Computed values

1. CdPbSTe (space group R3m): OFR2 calculated smallest direct gap 0.720 eV
2. Ta2SrO6 (space group P4/mmm): LDA calculated smallest direct gap 2.662 eV; vs measured: Ta2SrO6 (orthorhombic, Pnma): band gap = 4.4 eV